Calculated properties

Compound	System	Functional	Remark	Minimum Hf–O bond length [angstrom]	d_max(Hf–O) [angstrom]	Distance from surface Hf to the bonded Cl atom of the adsorbate [angstrom]
hydroxylated m-HfO2(-111) with terminal and bridging OH coverages of 2.3 and 2.3 nm⁻²	surface Hf atom (bonded to 6 O, and to Cl of the adsorbate; 1.5 Å below the adsorbate-free surface's top heavy atom) beside intact adsorbed GeCl4, surface concentration Γ = 0.76 nm⁻²	r²SCAN+rVV10	at best metastable, as a reacted form is lower	2.03	2.50	2.54